DFT results

compound	symmetry	system	method	result
Ti2NbMoC4	R-3m	(11-20) surface, 6.1 Å film	HISS	electron work function 4.0 eV
IrLiF6	R-3	point defect Mg_Li, 1 of 4 replaced	PBEsol	density of states N(E) averaged over approximately E_F ± 0.4 eV 0.515 states/eV per atom; spin polarisation near the Fermi level -83.14 %; net spin magnetic moment per cell 7 μB; largest local magnetic moment (spin contribution) 0.982 μB